RuNi2Al3 (space group P-3m1), neutral Al-on-Ru antisite, 36-atom cell, from the pure elements by MS-PBEl (remark: doubtful: it includes the strain energy of another functional's geometry) => E_f 1.6 eV
MgPt5P (space group P4/mmm, no. 123), Se-for-P substitution, substituted fraction x = 1/4 by r2SCAN+SOC (remark: doubtful: it includes the strain energy of another functional's geometry) => substitutional energy 2.1 eV
MnP-type IrSi (space group Pnma), (110) surface, 9.8 Å film by LDA (remark: doubtful: it includes the strain energy of another functional's geometry) => surface formation energy 2.6 J m-2
CaAg2Sn (space group Pmmn, no. 59), Hf-for-Ca substitution, substituted fraction x = 1/8 by GGA-PBEsol => a-axis lattice constant 4.902 Å, unit cell dimension b 6.643 Å, c-axis length 5.073 Å, average nearest-neighbor distance at the 12-coordinate dopant site 3.024 Å, volumetric strain based on volume per atom -2.292 %
SrCoGa5 (space group P4/mmm, no. 123), Al-for-Ga substitution (12-fold site), substituted fraction x = 1/20 by PET-MAD-S 1.6 (machine-learned potential) => substitutional energy 0.2 eV
Ga4Al3In3P4Sb6 (space group Cm, no. 8) by r²SCAN => CBM effective mass 0.12 m₀
Y3CuAl3 (space group P-1, no. 2), Ga-for-Al substitution (next to 2 Al), substituted fraction x = 1/12 by PET-OMAD-S (machine-learned potential) => substitutional energy -0.6 eV
BiNbO4 (space group P-1), Ag substituting for Bi (6-fold site), 1 in 4 by optB88-vdW (remark: doubtful: it includes the strain energy of another functional's geometry) => substitutional energy 4.3 eV